Pd2GeSi (P4/mmm) by SCAN → near-Fermi-level density of states (DOS, window half-width ≈ 0.2 eV) 0.446 states/eV per atom, avg. Fermi velocity vF 7.051 10⁵ m/s
ScBiFe2O6 (R3), spins ferromagnetic by AM05 → calculated E_gap 0.00 eV
Cs2CdTe2O6 (R-3m) by PBE+D3(BJ) → electron effective mass 2.05 m_e
NaYF4 (R-3m), at 2.5 GPa by PET-OMat-S (machine-learned potential) → volume per atom 13.7 Å^3/atom